Calculated properties

NaMg2InSe3S (Cm) | r2SCAN+D3(BJ) (remark: doubtful: it includes the strain energy of another functional's geometry) | heat of formation -1.26 eV atom⁻¹
In2AlSbAs2 (Cm) | DFT (r2SCAN) | heat of formation -0.38 eV atom⁻¹
Ta₄VW (P4/mmm) | hybrid DFT (HSE06) | heat of formation -0.04 eV atom⁻¹
Al₂Ga₃In₃P₈ (R3m) | DFT (r2SCAN) | heat of formation -0.49 eV atom⁻¹
Ag₂CdPbSe₂Te₂ (Fmm2) | DFT (r2SCAN) | heat of formation -0.27 eV atom⁻¹
BBaTe₃ (P1) | mBEEF (remark: doubtful: it includes the strain energy of another functional's geometry) | heat of formation -0.64 eV atom⁻¹
TiNbCu4Al2 (Pmm2) | hybrid DFT (HSE06) (remark: doubtful: it includes the strain energy of another functional's geometry) | heat of formation -0.11 eV atom⁻¹
In5Al2GaN8 (Cm) | r2SCAN+rVV10 | heat of formation -0.53 eV atom⁻¹
F₂GePb₂Te₂ (P4̄m2) | rSCAN (remark: doubtful: it includes the strain energy of another functional's geometry) | heat of formation -1.12 eV atom⁻¹
Ge₂NbSc₂Zr (P4̄m2) | MACE-MPA-0 (machine-learned potential) | heat of formation -0.67 eV atom⁻¹
BGa₄N₆Y (P3m1) | DFT (PBEsol) | heat of formation -0.53 eV atom⁻¹
Au₄ScY₃ (P4/mmm) | PET-OMat-S (machine-learned potential) | heat of formation -0.86 eV atom⁻¹
Mo₂V₃ (I4/mmm) | PET-OMAD-S (machine-learned potential) | heat of formation -0.11 eV atom⁻¹
AlIr₂TiY (I4̄m2) | r2SCAN+rVV10 | heat of formation -0.94 eV atom⁻¹
CdMg₂O₄Zn (P4̄m2) | r2SCAN+D3(BJ)-ATM (remark: doubtful: it includes the strain energy of another functional's geometry) | heat of formation -2.13 eV atom⁻¹
AgNa2BiBr6 (R3) | DFT (PBEsol) | heat of formation -1.10 eV atom⁻¹